{"compound": "unmodified gold (111)", "system": "ordered monolayer of the sulfonic acid C6H6O3S (R-SO3H → RSO3* + ½ H2, R = phenyl), Γ = 3.43 molecules nm⁻², 1/cell", "method": "rev-vdW-DF2", "remark": "this kind of calculation missed its lab check; such tilts were far too large; without the herringbone reconstruction", "angle between the chain axis and the surface normal [degrees]": 1}
{"compound": "bare TiC(100)", "system": "ordered monolayer of the carboxylic acid C9H18O2 (R-COOH → RCOO* + ½ H2, R = octyl), 5.36 molecules per nm², 1 per cell", "method": "rev-vdW-DF2", "remark": "this kind of calculation missed its lab check; such tilts were far too large", "angle between the chain axis and the surface normal [degrees]": 25}
{"compound": "unmodified platinum (111)", "system": "ordered monolayer of the thiol C10H5F17S (R-SH → RS* + ½ H2, R = 1H,1H,2H,2H-perfluorodecyl), Γ = 2.5 molecules nm⁻², 1/cell", "method": "rev-vdW-DF2", "remark": "this kind of calculation missed its lab check; such tilts were far too large", "angle between the chain axis and the surface normal [degrees]": 54}
{"compound": "unmodified iridium (111)", "system": "ordered monolayer of the phosphonic acid C11H26NO3P (R-PO(OH)2 → RPO3H* + ½ H2, R = 11-aminoundecyl), Γ = 5.24 molecules nm⁻², 1/cell", "method": "rev-vdW-DF2", "remark": "this kind of calculation missed its lab check; such tilts were far too large", "angle between the chain axis and the surface normal [degrees]": 29}